First-principles data

Formula  Symmetry  System  Method  Result
monoclinic Mo3S4SeTe  Cm  two-dimensional structure, 2 layers  PET-OMat-S+D3(BJ) (machine-learned potential)  cleaving energy 0.54 J m⁻²
pyrite-type ZnSe2(110) surface  -  4.4 Å film  GGA-PBEsol  γ_surf 0.35 J m⁻²
orthorhombic ZrGeO4(010) surface  Cmmm  6.7 Å film  r²SCAN  γ_surf 1.01 J m⁻²
hexagonal Ni3Ge2  P-6m2  -  PET-OMat-S (machine-learned potential)  B0 158 GPa
triclinic In4Al3GaP4As4  P1  -  PET-OMat-S (machine-learned potential)  formation energy from the elements -0.35 eV per atom
monoclinic Si3C2Ge(100) surface  C2  15.2 Å film  r²SCAN  electron affinity 4.83 eV
monoclinic Bi4SeS4Te  Cm  -  PBE+D3(BJ)  mass density 7.109 g/cc; ⟨dNN⟩ 2.813 Å; lattice parameter a 19.03 Å; lattice constant b 4.097 Å; cell length c 7.072 Å; conventional unit-cell parameter β 97.19 °
FeVSi2  P21  -  GGA-PBEsol  volume per atom 11.8 Å³ per atom